Formula  Space group  System  measured  Theory  Remark  Result
BaBi2O6  Fddd  (010) surface, 4.0 Å film  -  HSEsol  -  ionization energy 7.8 eV
Ti$_2$MnPt$_2$CuAl$_2$  P$\bar{4}$m2  neutral platinum-site vacancy (site 2 of 2), simulation box of 32 atoms  -  MVS  -  density of states N(E) averaged over approximately E$_F$ ± 0.4 eV 0.464 states/eV per atom
LaYAgZn  F$\bar{4}$3m  (110) facet, film thickness 7.7 Å  -  r2SCAN meta-GGA  -  work function Φ 3.1 eV
CaMgAgGaSe$_4$  I$\bar{4}$  -  -  HSE06 hybrid DFT  -  compression modulus 45 GPa
scheelite-type yttrium orthovanadate  -  germanium-for-vanadium substitution, 25% Ge doping  undoped YVO4 (I41/amd): band gap = 3.5 eV  HISS  doubtful: the cells may differ in a second way, such as a distortion that only some of them made, so their differences needn't come from the stated change  calculated widest band gap in the vicinity of the Fermi level 4.004 eV; calculated HOMO-LUMO gap 0.152 eV; largest atomic spin magnetic moment 0.357 μ_B
Hf5N4  I4/m  (101) surface, 11.5 Å film  -  r2SCAN meta-GGA  -  calculated band-gap energy 0.0 eV
LaRh6Si3Sb  P-6m2  -  -  HISS  -  density of states N(E) averaged over approximately E$_F$ ± 0.4 eV 0.279 states/eV per atom
HfZrTaSe$_6$  R3  2D sheet, 1-layer  -  HSE06+D3(BJ)  -  calculated band-gap energy 0.0 eV